{"formula": "ZnHfN2", "sg": "P3m1", "case": "phosphorus at an interstitial site", "xc": "r²SCAN, against HSE06's band edges", "depth of the donor charge transition level from the CBM [eV]": 1.44, "acceptor ionization energy [eV]": 1.92, "ionization energy of the deepest defect level, measured from the nearer band edge [eV]": 1.44}
{"formula": "Ba2Ni3", "sg": "P-3m1", "xc": "r²SCAN+rVV10", "remark": "the magnetic order is undecided", "largest atom-resolved magnetic moment [μB]": 0.34, "magnetization [T]": 0.04, "Fermi-level spin polarization magnitude [%]": 40, "ferromagnetic stabilization energy relative to the lowest competing magnetic order [meV per magnetic atom]": 0.0}
{"formula": "Mg2ZrCu", "sg": "I4/mmm", "case": "(100) surface", "xc": "r2SCAN", "workfunction [eV]": 3.59}
{"formula": "YSc2N3", "sg": "P-3m1", "case": "silver at an interstitial site", "xc": "a hydrogen-like model (on r²SCAN's band mass)", "remark": "a hydrogen-like estimate", "depth of the donor charge transition level from the CBM [eV]": 0.00, "ionization energy of the deepest defect level, measured from the nearer band edge [eV]": 0.00}
{"formula": "SrPd2Ag3 (21-31) surface", "sg": "P6/mmm", "xc": "r2SCAN", "surface formation energy [J m-2]": 1.06}
{"formula": "FeAlTiO5", "sg": "C2/m", "case": "ion: Cu, by: interstitial, directions: 1", "xc": "a search for hops corrected in HSE06 (with a learned potential, which alone relaxed some or all structures)", "Em (Cu_i, lowest-barrier path, HSE06) [eV]": 1.708}
{"formula": "CoNi7Si8", "sg": "P-1", "case": "chlorine at an interstitial site", "xc": "r2SCAN", "remark": "with the framework broken", "interstitial chlorine binding energy [eV]": -4.68}
{"formula": "In4SnSe4", "sg": "Pa-3", "case": "nickel at an interstitial site", "xc": "the study of a defect (r²SCAN, against HSE06's band edges)", "E_f(defect) at EF = (EV + EC)/2 for the most favorable chemical potentials [eV]": 1.55, "formation energy of the interstitial with the Fermi level at midgap, referenced to the pure element [eV]": 1.20}
{"formula": "MnP-type iridium monosilicide", "sg": "Pnma", "case": "isolated Pd solute atom", "xc": "r2SCAN", "dilute heat of solution of Pd [eV]": -0.85, "enthalpy of solution of Pd at saturation [eV]": -0.10, "Pd-induced volume change per dopant atom [Å^3]": 0.8, "Pd–vacancy binding energy [eV]": -0.19}
{"formula": "RuCu2Zn5", "sg": "I4/mmm", "case": "hydrogen at an interstitial site", "xc": "r2SCAN", "remark": "in a cell of 16 atoms", "interstitial hydrogen binding energy [eV]": -0.43, "effective volume of one added hydrogen atom [Å^3]": 3.5}
{"formula": "CuCd2GaS4", "sg": "Pmn2_1", "xc": "DD-r²SCANH with spin-orbit coupling", "difference between the lowest direct and fundamental band gaps (E_dir − Eg) in DD-r2SCANH [eV]": 0.00}
{"formula": "Fe2SiO4", "sg": "Pnma", "case": "(010) surface, on: cation", "xc": "r²SCAN+U", "remark": "with the H2O and NH3 split", "adsorption energy difference (H2O minus NH3) at a metal or metalloid cation site [eV]": -0.33}